Simulation summary

Calculations on an O vacancy holding one H (charge 0; as H on metal; the missing O was bonded to 1 In, 1 Ga and 2 Zn; nearest metals Ga at 1.8 Å, Zn at 1.9 Å, Zn at 2.2 Å, In at 2.4 Å and Zn at 3.4 Å) in amorphous phase of InGaZnO₄ (270 K/ps quench) with HSE06 on r²SCAN geometries (remark: not checked against measurements; a learned potential made the glass; it may ionize in a larger cell; this form is never the stable one in HSE06) yield a square root of the second central moment of the full EPR spectrum due to In, Ga and H hyperfine interactions of 161.3 mT, an rms EPR linewidth ΔB_rms (whole pattern, In, Ga and H hyperfine structure, top-contributing nucleus left out) of 55.6 mT and a participation ratio (PR) of the spin density as a fraction of a roughly 170-atom cell of 0.055.

Calculations on an O vacancy holding one H (charge 0; as H on metal; the missing O was bonded to 1 Ga and 3 Zn; nearest metals Ga at 2.0 Å, Zn at 2.0 Å, Zn at 2.3 Å, Zn at 2.4 Å and Ga at 3.6 Å) in amorphous ternary oxide containing gallium and zinc in a mole ratio of 1 to 2 with DFT (r2SCAN) (remark: not checked against measurements; a learned potential made the glass; this form is never the stable one in HSE06) yield a square root of the second central moment of the full EPR spectrum due to In, Ga and H hyperfine interactions of 2.1 mT, an rms EPR linewidth ΔB_rms (whole pattern, In, Ga and H hyperfine structure, top-contributing nucleus left out) of 1.5 mT and a participation ratio (PR) of the spin density as a fraction of a roughly 160-atom cell of 0.042.